First-principles data

crystal	method	remark	result
amorphous Si<sub>0.5</sub>Ge<sub>0.29</sub>Mg<sub>0.21</sub>O<sub>x</sub>	r²SCAN with HSE06's shift	a learned potential made the glass	calculated Tauc gap 5.29 eV; refractive index at 633 nm 1.576
amorphous Sn<sub>0.58</sub>Ga<sub>0.22</sub>Hf<sub>0.14</sub>In<sub>0.06</sub>O<sub>x</sub>	r²SCAN with HSE06's shift	a learned potential made the glass	calculated Tauc gap 2.79 eV; refractive index at 633 nm 2.036
amorphous silicon boron oxynitride (Si<sub>0.9</sub>B<sub>0.1</sub>O<sub>0.466</sub>N<sub>0.99</sub>)	r²SCAN with HSE06's shift	a learned potential made the glass	calculated Tauc gap 4.78 eV; refractive index at 633 nm 1.867
amorphous Hf<sub>0.78</sub>Al<sub>0.22</sub>O<sub>x</sub>	r²SCAN with HSE06's shift	a learned potential made the glass	calculated Tauc gap 5.49 eV; refractive index at 633 nm 2.030
amorphous hafnium yttrium oxynitride (Hf<sub>0.86</sub>Y<sub>0.14</sub>O<sub>0.772</sub>N<sub>0.772</sub>)	r²SCAN with HSE06's shift	a learned potential made the glass	calculated Tauc gap 3.21 eV; refractive index at 633 nm 2.448
amorphous Ta<sub>0.8</sub>La<sub>0.09</sub>Al<sub>0.06</sub>Hf<sub>0.05</sub>O<sub>x</sub>	r²SCAN with HSE06's shift	a learned potential made the glass	calculated Tauc gap 4.79 eV; refractive index at 633 nm 2.063
amorphous aluminum silicon boron oxynitride (Al<sub>0.47</sub>Si<sub>0.28</sub>B<sub>0.25</sub>O<sub>1.213</sub>N<sub>0.285</sub>)	r²SCAN with HSE06's shift	a learned potential made the glass	calculated Tauc gap 5.89 eV; refractive index at 633 nm 1.627
amorphous Al84Hf11Ba5 oxide	r²SCAN with HSE06's shift	a learned potential made the glass	calculated Tauc gap 5.95 eV; refractive index at 633 nm 1.732
amorphous Zr-Hf-O (cation ratio Zr:Hf = 65:35)	r²SCAN with HSE06's shift	a learned potential made the glass	calculated Tauc gap 5.10 eV; refractive index at 633 nm 2.165
amorphous La<sub>0.75</sub>Si<sub>0.25</sub>O<sub>x</sub>	r²SCAN with HSE06's shift	a learned potential made the glass	calculated Tauc gap 5.30 eV; refractive index at 633 nm 1.962
amorphous Ge<sub>0.44</sub>Ti<sub>0.32</sub>Ta<sub>0.14</sub>La<sub>0.1</sub>O<sub>x</sub>	r²SCAN with HSE06's shift	a learned potential made the glass	calculated Tauc gap 4.52 eV; refractive index at 633 nm 1.987
amorphous Si<sub>0.19</sub>La<sub>0.11</sub>Te<sub>0.7</sub>O<sub>x</sub>	r²SCAN with HSE06's shift	a learned potential made the glass	calculated Tauc gap 3.84 eV; refractive index at 633 nm 2.023
amorphous zirconium hafnium yttrium aluminum oxynitride (Zr<sub>0.41</sub>Hf<sub>0.23</sub>Y<sub>0.2</sub>Al<sub>0.16</sub>O<sub>1.007</sub>N<sub>0.542</sub>)	r²SCAN with HSE06's shift	a learned potential made the glass	calculated Tauc gap 3.37 eV; refractive index at 633 nm 2.350
amorphous Se<sub>0.59</sub>Ge<sub>0.25</sub>Ga<sub>0.16</sub>	r²SCAN with HSE06's shift	a learned potential made the glass; this method failed a lab check: Tauc gap, between like materials	calculated Tauc gap 1.53 eV
amorphous Ta<sub>0.43</sub>Al<sub>0.23</sub>Zr<sub>0.18</sub>Hf<sub>0.16</sub>O<sub>x</sub>	r²SCAN with HSE06's shift	a learned potential made the glass	calculated Tauc gap 4.85 eV; refractive index at 633 nm 2.031
amorphous Te<sub>0.5</sub>S<sub>0.34</sub>Ge<sub>0.16</sub>	r²SCAN with HSE06's shift	a learned potential made the glass; this method failed a lab check: Tauc gap, between like materials	calculated Tauc gap 0.837 eV
amorphous Si<sub>0.65</sub>B<sub>0.17</sub>Mg<sub>0.12</sub>Al<sub>0.06</sub>O<sub>x</sub>	r²SCAN with HSE06's shift	a learned potential made the glass	calculated Tauc gap 7.04 eV; refractive index at 633 nm 1.517
amorphous Ta<sub>0.51</sub>Mg<sub>0.25</sub>Hf<sub>0.24</sub>O<sub>x</sub>	r²SCAN with HSE06's shift	a learned potential made the glass	calculated Tauc gap 4.83 eV; refractive index at 633 nm 2.059
amorphous S<sub>0.79</sub>As<sub>0.21</sub>	r²SCAN with HSE06's shift	a learned potential made the glass; this method failed a lab check: Tauc gap, between like materials	calculated Tauc gap 2.30 eV
amorphous Hf51Zr29Lu12Ti8 oxide	r²SCAN with HSE06's shift	a learned potential made the glass	calculated Tauc gap 4.55 eV; refractive index at 633 nm 2.124
amorphous Zr58La25Ti17 oxide	r²SCAN with HSE06's shift	a learned potential made the glass	calculated Tauc gap 4.63 eV; refractive index at 633 nm 2.161
amorphous Si95Ca5 oxynitride with 25% N	r²SCAN with HSE06's shift	a learned potential made the glass	calculated Tauc gap 5.90 eV; refractive index at 633 nm 1.619
amorphous Ta<sub>0.49</sub>Ti<sub>0.4</sub>Ga<sub>0.11</sub>O<sub>x</sub>	r²SCAN with HSE06's shift	a learned potential made the glass	calculated Tauc gap 4.28 eV; refractive index at 633 nm 2.210
amorphous Sn<sub>0.8</sub>In<sub>0.12</sub>W<sub>0.08</sub>O<sub>x</sub>	r²SCAN with HSE06's shift	a learned potential made the glass	calculated Tauc gap 2.67 eV; refractive index at 633 nm 2.084